formula  space group  case  functional  remark  calculated E_gap (HOMO-LUMO) [eV]
Sb3Te2S  #164  bismuth replacing antimony (site 2 of 3), substitution level 1/18  PBEsol+D3(BJ)  doubtful: the k-points may have missed a band edge, or a crossing of bands  0.185